Computed values

1. wurtzite BeO in P63mc, As on O's site, neutral, 1 unpaired electron: r2SCAN displacement of As from the lattice site 0.07 Å